DFT results

CH2 adsorbed on Ru(0001) precovered with 1.9 chd per nm², 1.59 nm² cell, chd: 1,3-cyclohexadiene by rev-vdW-DF2 => shortest bond from adsorbate C to surface Ru 2.06 Å, shortest bond from adsorbate H to surface Ru 1.80 Å, longest C-H bond length within the adsorbate 1.23 Å